Simulation summary

OCH3-functionalized α-cristobalite SiO2(101) (4.9 groups/nm²), C atom (in C2H6In; bonded to 3 H and In; one of 2 alike) of reacted InMe3 (split into C2H6In (on O) and C2H6 (with CH3 from the slab, with no bond to the surface)), coverage 0.61 per nm²
functional: r²SCAN ΔSCF on r²SCAN+rVV10 geometries
remark: its lab check passed, but had no case like this; other products may be lower
BE(C 1s) relative to E_vac of the surface prior to adsorption (single-line experimental calibration): 288.25 eV

Si(111) surface capped with one H per outermost atom and then modified by adding HF at an areal density of 5.2 nm⁻², recoil ejection of F from the surface, kick along the outward normal to the F atom, which has 1 F-Si bond to the surface and is outermost, 1.15 nm² cell at 0 K, one trajectory after a recoil of 8.741 eV
functional: r²SCAN molecular dynamics
F rise (t = 5.89 fs): 0.54 Å
F rise (t = 12.63 fs): 1.06 Å
F rise (t = 20.68 fs): 1.58 Å
F rise (t = 29.68 fs): 2.05 Å
F rise (t = 41.68 fs): 2.56 Å
F rise (t = 55.18 fs): 3.03 Å

ClF3 on GaN(0001) with 75% of top Ga sites capped by OH and 25% by H2O, coverage 0.95 per nm², reacted: split into OFCl (with O from the surface, unbound) and 2 × F (on Ga), 2 Cl-F bonds opened
functional: ωB97M-V//r²SCAN+rVV10
remark: not checked against measurements; the slab has an unscreened polarization field; the surface is metastable, as it has a lower form; other products may be lower
reactive chemisorption energy, gas-phase reference (negative = exothermic): -2.56 eV

clean AlN(10-10), Cl atom (in Cl3Si; bonded to Si; Cl-Si 2.07 Å; one of 2 alike) of the adsorbed product of the step Si2Cl6 → SiCl3* + SiCl3* (SiCl3 = trichlorosilyl), coverage 1.08 per nm²
functional: r²SCAN ΔSCF on r²SCAN+rVV10 geometries
remark: not checked against measurements; the product may have lower forms
Cl 2p3/2 core-electron binding energy shift (ΔCEBE) relative to Cl bound to Si in an isolated Si2Cl6 molecule: -2.19 eV
Cl 2p3/2 CLS in the initial-state approximation, relative to Cl bonded to Si in isolated Si2Cl6 molecules: -0.96 eV
final-state contribution to the Cl 2p3/2 core-level shift relative to Cl bonded to Si in gas-phase Si2Cl6: -1.23 eV

IGZO (ZnInGaO4) (R3m), Au-for-Ga substitution (AuGa), ordered model, neutral, 1e20 defects/cm³
functional: PBEsol (partly with r²SCAN force constants) + T-matrix and Boltzmann transport
remark: the same calculation in r2SCAN missed its lab check; the real, disordered material conducts heat much less well
average phonon-defect relaxation rate 1/τ at 1.5 THz, force-constant change only: 3.2 ns⁻¹

amorphous Ga-Zn-O with Ga:Zn = 1:5, O atom (of a hydroxyl; neighbours Zn at 1.95 Å (which has 4 O), Zn at 2.00 Å (4 O); H at 0.983 Å; 0.98 Å from the defect) at interstitial H (charge +1; as a hydroxyl; nearest metals Zn at 2.4 Å, Zn at 2.6 Å, Zn at 3.1 Å, Ga at 3.1 Å and Zn at 3.1 Å), 1 eV broadening, energy scale calibrated to ZnO's measured peak
functional: r²SCAN with a full core hole
remark: such values missed their lab check; a learned potential made the glass
oxygen K-edge XAS onset (0.25 Mb cross-section threshold): 533.29 eV
absorption-weighted mean photon energy ⟨E⟩ at the O K edge from 528 to 548 eV: 539.26 eV
photon energy of the 1st of 2 absorption maxima at the oxygen K edge: 535.7 eV
O K-edge NEXAFS peak energy (2nd peak out of 2): 538.3 eV

Ta (Im-3m), interstitial N at the 1/2⟨111⟩ edge dislocation, Burgers vector 1/2⟨111⟩, line along ⟨112⟩, glide plane (110), one defect per 8.0 Å of line
functional: RPBE on PBEsol geometries
remark: the same calculation in r2SCAN missed its lab check
binding energy to the dislocation (positive = attractive): 0.30 eV

AlH3(N(CH3)3) adsorbed on Al-terminated γ-TiAl(110) precovered with 8.8 CH3 per nm², 1.37 nm² cell
functional: rev-vdW-DF2
remark: this method missed its lab check on clean surfaces; the surface itself rearranges; the layer rearranges into a lower form than its reference; it may split as it lands; the search may have missed a lower arrangement of the layer; may include a further rebuilding of the surface; the layer is metastable
surface binding energy of the adsorbate, Eb (negative if bound): -1.46 eV
change in adsorbate binding energy from the clean surface (positive = weakened, negative = strengthened): 0.44 eV